FeLaO6SrTi (#216), +1.5% axial strain along [111] at fixed cross-section
functional: DFT (PBEsol)
mean distance to the nearest neighbour: 2.061 Å
shortest distance from Sr to its first shell of neighbours: 2.701 Å
longest distance from Sr to its first shell of neighbours: 2.731 Å

MoSSeTe2W (#156), +1.6% axial strain along [11-20] at fixed cross-section
functional: rev-vdW-DF2
mean distance to the nearest neighbour: 2.573 Å
shortest distance from Mo to its first shell of neighbours: 2.442 Å
longest distance from Mo to its first shell of neighbours: 2.734 Å

FeNiPtRe (#47), using the MnFePtNi cell parameters
functional: DFT (PBE)
mean distance to the nearest neighbour: 2.630 Å
mean distance from the Re site to its 12 nearest neighbours: 2.648 Å

Mo (#225)
functional: DFT (PBEsol)
mean distance to the nearest neighbour: 2.802 Å
lattice constant a: 3.963 Å
mean distance from the Mo site to its 12 nearest neighbours: 2.802 Å